compound	symmetry	theory	remark	magnetization M [Bohr magnetons per atom]
MnO2 (manganese dioxide)	C2/m	r2SCAN+U	-	0.6
SmCrC2	Amm2	r2SCAN meta-GGA	4f moments left out	0.0
ZrI3 (zirconium triiodide)	P63/mcm	r2SCAN+rVV10	-	0.0
rocksalt sodium hydride	-	DFT (PBE)	-	0.0
SnSe	Pmmn	r2SCAN meta-GGA	-	0.0
NaPd2H4	I41/a	r2SCAN meta-GGA	-	0.0
Mn2RuP2	P42/nmc	DFT (PBE)	-	1.0
EuHfO3	Pnma	r2SCAN meta-GGA	-	0.0